Computed values

Compound; Symmetry; System; Method; Solution enthalpy ΔH_sol of yttrium [eV]; Solution energy of Y at the solubility limit [eV]; Volume change per Y solute atom [Å^3]
Hf6N5; C2/m; dilute Y solute; r²SCAN; -0.27; 0.35; 5.0